Calculated properties

With GGA-PBE, we obtain for an ultrathin sheet of GaS (gallium monosulfide) (+1% in-plane uniaxial strain perpendicular to the shortest lattice vector, other dimensions fixed) a lowest zone-center optical phonon frequency (negative if imaginary) of 67.58 cm-1.
Calculations on CSi7 (P3m1, No. 156) with WC yield a mean density of states in a window of roughly ±0.2 eV centred on E_F of 0.101 states/eV per atom.
Calculations on MgCd3Zn4O8 (Pm) (+1.5% uniaxial strain along [001]) with GGA-PBEsol yield a strain energy of 1.055 meV atom⁻¹ and a uniaxial stress (tension positive) of 1.802 GPa.
With PET-OMat-S (machine-learned potential), we obtain for CaZn9Co2 (P6/mmm) (remark: doubtful: it relaxed to a cell whose proportions differ from the given one's by over 8%) a formation energy from the elements of -0.06 eV per atom.